Simulation summary

r2SCAN+rVV10 predicts that the reaction N-H* + HfCp(NMe2)3 → N-Hf(C5H5)(NMe2)2* + HNMe2 (HfCp(NMe2)3 = (cyclopentadienyl)tris(dimethylamido)hafnium) on TiN(111) surface with 1 ML of NH at the lattice positions of the next N layer (0.93 nm² of surface per supercell) (remark: not checked against measurements) has a reaction energy (from the separated reactants to the separated products) of -0.46 eV.
optB88-vdW//r2SCAN+rVV10 predicts that the reaction Ru(EtCp)* + H2 → RuH* + EtCpH on AlN(0001), with NH2 on three in four of the top Al atoms and NH3 on the rest, carrying the product of N-H* + Ru(EtCp)(NC4H4) → N-Ru(EtCp)* + pyrrole (1.00 nm² cell) (remark: not checked against measurements; the polar slab has an unscreened field; the precursor's own reaction is doubtful) has a reaction energy (from the separated reactants to the adsorbed products) of 1.02 eV, a reaction energy (from the separated reactants to the separated products) of 3.24 eV and a desorption energy of the gaseous product of 2.22 eV.